Calculated properties

- ZnInSnCl<sub>5</sub> (C2/c): r²SCAN+rVV10 atomic volume 29.4 Å3/atom
- Ba2IrPd3Sb4 (P-4m2), 193Ir Mössbauer spectrum: r²SCAN δ<sub>IS</sub> (Ir, rel. to Ir metal) -0.70 mm/s
- CrOCl (Pmmn): r²SCAN+U+rVV10 C<sub>11</sub> 193 GPa, C<sub>12</sub> 34.7 GPa, C<sub>13</sub> 16.3 GPa, C<sub>22</sub> 263 GPa, C<sub>23</sub> 12.4 GPa, C<sub>33</sub> 34.4 GPa
- Sr<sub>2</sub>ZrPt<sub>4</sub>Sn<sub>3</sub> (P-4m2): r²SCAN atomic volume 23.2 Å3/atom